First-principles data

Formula	Symmetry	Case	Method	E_vac − E_CBM [eV]
S2 Tl1 Y1 (11-20) surface	R-3m, No. 166	5.9 Å thick film	vdW-DF-C09	3.18